Calculated properties

The 3d core orbital of palladium in Co1 Pd8 in I4/mmm (reference: palladium, in space group 225) was studied in DFT-r2SCAN, where its core-level binding energy referenced to the Fermi level equals 335.30 eV, its chemical shift of the core level equals 0.22 eV, its initial-state shift equals 0.10 eV and its core-level shift due to final-state effects equals 0.12 eV. Within HSE06 + SOC, SrSnS2 in Cm is found to have a thermoelectric power of the undoped crystal along its lowest-resistivity direction at 600 K of -94 μV K⁻¹, a thermoelectric power of the undoped crystal along its lowest-resistivity direction at 900 K of -71 μV K⁻¹, an intrinsic S at T = 600 K along the principal axis with the second-largest σ of -18 μV K⁻¹, an intrinsic S at T = 900 K along the principal axis with the second-largest σ of -45 μV K⁻¹, an intrinsic S at T = 600 K along the principal axis with the smallest σ of 290 μV K⁻¹ and an intrinsic S at T = 900 K along the principal axis with the smallest σ of 205 μV K⁻¹. Within DFT-r2SCAN, B1 In1 S2 in R-3m (at 300 K) is found to have a third-order anharmonic force in classically sampled thermal configurations as a percent of the harmonic force of 16, a four-phonon scattering as a percentage of all scattering of heat-carrying phonons of 19 and a coherence contribution to lattice thermal conductivity in percent of 45. Within r2SCAN+rVV10, As3 In4 P1 in Pmm2 is found to have an average phonon frequency of the In atoms of 121 cm-1, an average phonon frequency of the As atoms of 175 cm-1 and an average phonon frequency of the P atoms of 284 cm-1. CsMoO$_3$(IO$_3$) (cesium molybdenyl iodate) in Pna2$_1$ was studied in DFT-r2SCAN (remark: signs depend on the cell's orientation), where its clamped-ion electro-optic coefficient r$_{33}$ equals 3.30 pm/V, its clamped-ion electro-optic coefficient r$_{42}$ equals 1.23 pm/V, its clamped-ion electro-optic coefficient r$_{23}$ equals 1.35 pm/V, its clamped-ion electro-optic coefficient r$_{51}$ equals 0.39 pm/V and its clamped-ion electro-optic coefficient r$_{13}$ equals 0.40 pm/V. BiRhO3 in R3c was studied in DFT-r2SCAN, where its ω$_{max}$ equals 586 cm-1, its average phonon frequency ⟨ω⟩ equals 316 cm-1, its Debye temperature θ$_D$ from the average phonon frequency equals 606 K, its width of the largest phonon bandgap equals 12 cm-1, its energy of zero-point lattice vibrations equals 58.8 meV per atom and its constant-volume specific heat capacity at 298 K equals 0.278 kJ/(kg K). Within DFT-r2SCAN, Pd2 Zr1 in I4/mmm is found to have a highest phonon energy ħω_max of 28 meV. Al2GeO5 in Cmcm (at 300 K) was studied in DFT-r2SCAN, where its phonon frequency below which 50% of the heat is carried for a grain size of 100 nm equals 132 cm-1 and its phonon frequency below which 90% of the heat is carried for a grain size of 100 nm equals 441 cm-1.